Simulation summary

PBEsol predicts that La6GdSe8 (space group Fm-3m) (-1.2% biaxial strain in the (001) plane) (remark: doubtful) has a spin polarisation near the Fermi level of -39.04 %.
SOGGA11 gives Ba2 Co1 Se6 Zn1 (space group Fm-3m) a spin polarisation near the Fermi level of -33.47 % and a largest atomic spin magnetic moment of 0.808 μ_B.
PBEsol predicts that Ni8CuAu3 (space group P-6m2) (at 1.5 GPa) (remark: doubtful) has a spin polarisation near the Fermi level of -40.81 %.